Simulation summary

According to r²SCAN, LiCa3MgB3N6 (R-3m) (+1.2% biaxial strain in the (0001) plane) (remark: without LO-TO splitting) has a highest Γ-point phonon frequency of 1776 1/cm.